(Nd, Al) co-substituted perovskite BaTiO3 (2 Nd on Ba sites and 2 Al on Ti sites per 8 formula units), one SQS cell, no residual stress, Cm, pseudocubic axes a ≤ b ≤ c, single domain, 0 K, strain held fixed; DFT (PBEsol) (remark: the same calculation in r2SCAN+rVV10 missed its lab check; seems to include a switch that may be irreversible; the cell is polar, so this may be a frozen ferroelectric's response); relative permittivity εr in the a direction from the D–E chord between ±1 MV/cm 176; induced polarization along the a axis at 1 MV/cm for the stiffer field polarity 11.33 μC/cm2; capacitive energy density at an a-axis electric field of 1 MV/cm with the stiffer polarity 4.62 J/cm³; induced polarization along the a axis at 1 MV/cm for the softer field polarity 19.63 μC/cm2; energy storage density at 1 MV/cm along the a axis, in the softer sense 5.04 J/cm³
reaction MoI* + H* → Mo* + HI* on Mo/Si-terminated tetragonal MoSi2(110); rev-vdW-DF2 (remark: this method puts whole depositions too far uphill); surface reaction energy ΔE, each adsorbate in its own cell 1.76 eV
CO* decomposition to C* and O* over bromine-covered Mo(110) (6.2 Br adatoms per nm²), in-plane cell area 1.12 nm²; r²SCAN+rVV10//rev-vdW-DF2 (remark: the same calculation in rev-vdW-DF2 missed its lab check on clean surfaces' barriers; the barrier may be too high, as the path starts above the reactants' lowest state; any barrier to entering the layer is left out); apparent activation barrier, referenced to the gas-phase reactant -0.97 eV
InGaZnO4 (R3m) with Si on 4% of the Zn sites (4.9×10²⁰ cm⁻³), crystal with Ga and Zn in separate layers, periodic array of neutral dopants, at the undoped r2SCAN lattice, site symmetry m, no spin-orbit coupling; LAK on r²SCAN geometries (remark: not checked against measurements); height of the Fermi level above the conduction band bottom in the undoped crystal with the same free-electron density and a uniform neutralising background 1.109 eV
amorphous gallium zinc oxide with an atomic Ga:Zn ratio of 1:2, O atom (bonded to 1 Ga and 3 Zn at 1.85 to 2.32 Å), pristine, quenched model 3; LAK on r²SCAN geometries (remark: such values missed their lab check; a learned potential made the glass); ¹⁷O quadrupolar coupling constant C_Q -3.21 MHz
bare Co(0001) surface, surface Co atom (bonded to 9 Co, and to N of the adsorbate; 0.2 Å above the adsorbate-free surface's top heavy atom) beside intact adsorbed HNMe2, 1.19 nm⁻² coverage; RPBE ΔSCF on r²SCAN+rVV10 geometries (remark: its lab check passed, but had no case like this; its calibration, in a metal, may not carry over; about the mean of a spin-split line); Co 2p3/2 binding energy (referenced to the Fermi level, calibrated to one measured line) 778.18 eV
F-decorated O vacancy near the interface of amorphous HfO2 on amorphous InGa3Zn2O8, depth in a-HfO2 = 1.0 Å, relative to interface 1; r2SCAN meta-GGA (remark: one site in one model; includes a wider rearrangement of the stack; a lower structure may be missing; not checked against measurements); E_bind (> 0 if bound) relative to interstitial F 4.0 Å into amorphous HfO2, EF at VBM (a-InGa3Zn2O8) 1.19 eV
amorphous Al2O3 bearing F, in a rearranged configuration, one impact of a neutral 15 eV Ar atom, incidence normal to the surface, impact site 0.1 Å from the uppermost Al atom, passing 0.84 Å from F sitting 1.3 Å above the top and 0.10 Å from Al sitting at the top, target at 0 K; r²SCAN molecular dynamics (remark: not checked against measurements; one trajectory, not a mean; a learned potential made the glass); Ar kinetic energy after reflection 0.84 eV; energy ratio E1/E0 of the scattered Ar projectile 5.6 %; polar emission angle of reflected argon, measured from the target normal 40 °; angle between the incoming and outgoing velocity vectors of the reflected argon 140 °